| crystal | system | method | remark | result |
|---|---|---|---|---|
| substitutional N on the O site near the interface of Al2O3 on Al0.25Ga0.75N(0001) | 2.8 Å into the amorphous Al2O3 from interface 1, the Ga face, (0001), of Al0.25Ga0.75N against Al2O3, at a site bonded to 4 Al | r2SCAN | one site in one model; the glass itself may hold the carrier; includes a wider rearrangement of the stack; its depth differs with its charge; the same calculation in HSE06 missed its lab check | ε(+2/+1) − E_VBM, Al0.25Ga0.75N 0.23 eV; ε(+1/-1) − E_VBM, Al0.25Ga0.75N 0.90 eV |
| N on O's site near the interface of SiO2 on the polar faces of Al0.25Ga0.75N | 2.2 Å into the amorphous SiO2 from interface 1, the metal face, (0001), of Al0.25Ga0.75N against SiO2, at a site bonded to 2 Si | HISS | one site in one model; the same calculation in HSE06 missed its lab check | ε(+1/0) − E_VBM, Al0.25Ga0.75N 1.63 eV |
| Ga vacancy near the interface of Si3N4 on the polar faces of Al0.25Ga0.75N | 5.8 Å into the Al0.25Ga0.75N from interface 1, the metal face, (0001), of Al0.25Ga0.75N against Si3N4, at a site bonded to 4 N | HISS | one site in one model; a metastable level in HSE06; the defect moves or rebonds away from this site; a broken-symmetry spin state; the same calculation in HSE06 missed its lab check | ε(+2/+1) − E_VBM, Al0.25Ga0.75N 1.32 eV |